Computed values

1. LiBiSe2 (P3m1): DFT-HSE06 computed least direct gap 2.03 eV
2. ScAlN2 (R3m): r2SCAN+rVV10 formation energy -1.64 eV per atom